Within DD-PBE0 on HSE06 geometries, the Sn-H pair (Sn_Hf–Hᵢ) in m-HfO₂ (charge 0, spin 1/2, about C1 symmetry, nucleus: O with 3 Hf at 2.12 to 2.20 Å and 1 Sn at 2.24 Å, 2.24 Å from the atom with the most spin) (remark: this charge is never the stable one) is found to have an isotropic hyperfine interaction with the oxygen-17 nucleus of -104 MHz, an A_dip(¹⁷O) (A∥ = A_iso + 2A_dip) of -13.2 MHz, an e²qQ/h for ¹⁷O of -1.10 MHz and a ∫(ρ↑ − ρ↓) dV over the atom's Voronoi cell of 0.097 electrons. Si-site Al (Al_Si) in α-quartz SiO₂ (charge +1, spin 1, about C2 symmetry, nucleus: O with 2 Si at 1.59 to 1.63 Å, 2.54 Å from the atom with the most spin, mean of 2 alike) was studied in DD-PBE0 on HSE06 geometries (remark: HSE06, which gave the structure, may spread the hole too far), where its isotropic hyperfine interaction with the oxygen-17 nucleus equals -6.12 MHz, its A_dip(¹⁷O) (A∥ = A_iso + 2A_dip) equals -4.53 MHz, its e²qQ/h for ¹⁷O equals -5.21 MHz and its ∫(ρ↑ − ρ↓) dV over the atom's Voronoi cell equals 0.045 electrons.